With HSE03, we obtain for Co2Fe2GaIr2Si (P-4m2) a total magnetic moment per atom of 1.3 μB per atom. Calculations on fcc nickel with TPSS yield a total magnetic moment per atom of 0.6 μB per atom. In experiments on it, the saturation moment per atom is 0.616 μB (extrapolated to 0 K). With PBEsol+U+SOC, we obtain for dinickel orthosilicate spinel a total magnetic moment per atom of 0.6 μB per atom. With hybrid DFT (HSE06), we obtain for the chromium gold silicide Cr2Au5Si (Pbam) (remark: not the ground state) a total magnetic moment per atom of 1.0 μB per atom. Calculations on the chromium niobium hafnium nitride Cr3NbHf2N6 (P3m1) with DFT (PBEsol) yield a total magnetic moment per atom of 0.6 μB per atom. With DFT (PBEsol), we obtain for the copper gallium iron oxide Cu2GaFeO4 (P-6m2) (+1.5% shear strain between [1-100] and [0001]) a total magnetic moment per atom of 0.1 μB per atom. With DFT (PBEsol), we obtain for Al2CrGe (I4/mmm) (at 15 GPa) a total magnetic moment per atom of 0.0 μB per atom. Calculations on the Co-Pt-Ni compound Co3PtNi4 (P4/mmm) with OFR2 yield a total magnetic moment per atom of 1.0 μB per atom.